Computed values

formula, system, theory, remark, result
non-crystalline Al2O3 with 7.2 surface OH groups per square nanometer, "reaction O-H* + MoO2Cl2 → O-MoO2Cl* + HCl at a full inhibitor layer of hexamethyldisilazane (bound by SiMe3(NHSiMe3) + H* → SiC3H9* + SiC3H11N; 2.7 per nm²), less one molecule per cell,, supercell area of 1.11 nm²", r²SCAN+rVV10, one patch of a glass that a learned potential made; the slab has a lower form, length of the reacting H–Cl bond in the transition-state structure 1.43 Å; length of the reacting Mo–O bond in the transition-state structure 1.93 Å; length of the reacting O–H bond in the transition-state structure 1.38 Å; length of the reacting Mo–Cl bond in the transition-state structure 2.85 Å
non-crystalline SiO2 with 4.1 surface OH groups per square nanometer, "reaction O-H* + HfCl4 → O-HfCl3* + HCl at a full inhibitor layer of trimethoxy(phenyl)silane (bound by SiPh(OMe)3 + H* → SiC8H11O2* + CH4O; 2.1 per nm²), less one molecule per cell,, supercell area of 1.45 nm²", r²SCAN+rVV10, one patch of a glass that a learned potential made; the reference layer relaxed to a lower form; the slab has a lower form, length of the reacting H–Cl bond in the transition-state structure 1.39 Å; length of the reacting Hf–O bond in the transition-state structure 2.06 Å; length of the reacting O–H bond in the transition-state structure 1.49 Å; length of the reacting Hf–Cl bond in the transition-state structure 2.83 Å
non-crystalline TiO2 with 4.1 surface OH groups per square nanometer, "reaction O-H* + MoO2Cl2 → O-MoO2Cl* + HCl at a full inhibitor layer of (dimethylamino)trimethylsilane (bound by SiMe3(NMe2) + H* → SiC3H9* + C2H7N; 3.4 per nm²), less one molecule per cell,, supercell area of 1.46 nm²", r²SCAN+rVV10, one patch of a glass that a learned potential made, length of the reacting H–Cl bond in the transition-state structure 1.55 Å; length of the reacting Mo–O bond in the transition-state structure 2.46 Å; length of the reacting O–H bond in the transition-state structure 1.21 Å; length of the reacting Mo–Cl bond in the transition-state structure 2.93 Å